DFT results

| compound | symmetry | case | theory | result |
|---|---|---|---|---|
| Cr1 Ge2 | P6₂22 | no spin | DFT-r2SCAN | computed smallest valence-to-conduction band separation at the same k-point 0.47 eV |
| C3 Ta4 | R3m | - | r2SCAN+rVV10 | compression modulus 304 GPa |